Calculated properties

With HSE06-D3(BJ)//r²SCAN+rVV10 with a ωB97M-V cluster correction, we obtain for the etch step (*O)SiF3 + Cl(g) → *O• + SiClF3(g) (Cl• breaking the last Si-O back bond, from the Si side; once the site has reacted with 1 HF) on α-quartz SiO2(0001) with 9.7 F per nm² (1.44 nm² cell) (remark: not checked against measurements; without the halogen atom's spin-orbit coupling) a pre-reaction adsorption energy, negative for a bound state of -0.15 eV, a ΔE_rxn (separated reactants → separated products) of 1.47 eV and a final-state energy before desorption, relative to the separated reactants of 1.04 eV. Calculations on the etch step (*Ge)3GeBr + HF(g) → (*Ge)3GeF + HBr(g) (HF replacing Br) on Ge(111) with one Br on each top Ge atom (1.25 nm² supercell) with r²SCAN+rVV10 (remark: not checked against measurements) yield a pre-reaction adsorption energy, negative for a bound state of -0.21 eV, a ΔE_rxn (separated reactants → separated products) of 0.48 eV, a final-state energy before desorption, relative to the separated reactants of 0.20 eV and a desorption energy of the product molecule of 0.28 eV. Calculations on the reaction O-H* + Zr(NMe2)4 → O-Zr(NMe2)3* + HNMe2 (first ligand exchange) on a-HfO2 with 6.7 OH/nm² (1.19 nm² supercell) with HSE06-D3(BJ)//r²SCAN+rVV10 (remark: not checked against measurements; one patch of a glass that a learned potential made) yield an adsorption energy prior to reaction, negative for binding of -2.20 eV, a ΔE_rxn from the separated reactants to the separated products of -2.10 eV, a reaction energy at the most stable site found, from separated reactants to separated products of -2.54 eV, a product-complex energy relative to the separated reactants (products adsorbed, not yet desorbed) of -2.84 eV and a desorption energy E_des (gaseous product) of 0.74 eV. With rev-vdW-DF2//r²SCAN+rVV10, we obtain for the etch step (*Si)Si(OH)3 + H2O2(g) → *Si(OH) + Si(OH)4(g) (H2O2 breaking the last Si-Si back bond; once the site has reacted with 2 H2O) on H-terminated Si(110) (one H per surface Si atom) (cell area 1.25 nm²) (remark: not checked against measurements) a pre-reaction adsorption energy (negative = favorable) of -0.53 eV. Calculations on the ligand transfer F* + SiCl4 → Cl* + SiFCl3, which hands Cl to a top Sc atom (originally bonded to 5 F) on (100) ScF3 at the fivefold site (1.62 nm² supercell) with r²SCAN+rVV10 (remark: not checked against measurements) yield a pre-reaction adsorption energy, negative for a bound state of -0.67 eV, a ΔE_rxn (separated reactants → separated products) of -0.50 eV, a final-state energy before desorption, relative to the separated reactants of -0.87 eV and a desorption energy of the product molecule of 0.37 eV. With r²SCAN+rVV10, we obtain for the ligand transfer F* + HCOOH → HCOO* + HF, which hands HCOO to a top Al atom (originally bonded to 2 O and 2 F) on surface-fluorinated α-Al2O3(0001), 10.2 F nm⁻² (1.37 nm² supercell) (remark: not checked against measurements; the starting site has a lower form) a pre-reaction adsorption energy, negative for a bound state of -1.73 eV, a ΔE_rxn (separated reactants → separated products) of -0.37 eV, a final-state energy before desorption, relative to the separated reactants of -1.39 eV and a desorption energy of the product molecule of 1.02 eV. Calculations on the reaction Si-N-H* + Si2Cl6 → Si-N-Si(SiCl3)Cl2* + HCl (next cycle's ligand exchange; following N-H* + SiCl4 → N-SiCl3* + HCl and then N-SiCl3* + NH3 → N-SiCl2(NH2)* + HCl and then N-SiCl2(NH2)* + NH3 → N-SiCl(NH2)2* + HCl and then N-SiCl(NH2)2* + NH3 → N-Si(NH2)3* + HCl; the grafted Si is bonded to one NH of the surface; SiCl3 = trichlorosilyl) on β-Si3N4(0001) (NH2: 6.0/nm², NH: 6.0/nm²) (cell area 1.50 nm²) with HSE06-D3(BJ)//r²SCAN+rVV10 with a ωB97M-V cluster correction (remark: not checked against measurements) yield an adsorption energy prior to reaction (negative values indicate binding) of -1.13 eV, a ΔE_rxn (separated reactants → separated products) of -0.49 eV, a reaction energy ΔE from non-interacting reactants to adsorbed products, desorption not included of -0.82 eV and a desorption energy of the gaseous byproduct of 0.33 eV. With RPBE//r²SCAN+rVV10, we obtain for the reaction CBr4(g) → CBr3* + Br* (dissociative adsorption; CBr3 goes to the As atom and Br to the In atom) at a threefold atom at the trench's edge and the dimer atom that it bears (bare In and bare As) on bare InAs(001)-β2(2×4) (2.96 nm² supercell) (remark: not checked against measurements) an adsorption energy prior to reaction, negative for binding of 0.11 eV and a ΔE_rxn from the separated reactants to the product of -1.25 eV. With HSE06-D3(BJ)//r²SCAN+rVV10, we obtain for the reaction O-H* + InMe3 → O-InMe2* + CH4 (first ligand exchange) on Si0.5Ge0.5(100), with OH on each dimer's Si and H on its Ge, on alternate sides of the row (1.22 nm² cell) (remark: not checked against measurements; one random arrangement of the alloy) an adsorption energy prior to reaction, negative for binding of -1.07 eV, a ΔE_rxn from the separated reactants to the separated products of -1.57 eV, a product-complex energy relative to the separated reactants (products adsorbed, not yet desorbed) of -1.65 eV and a desorption energy E_des (gaseous product) of 0.08 eV.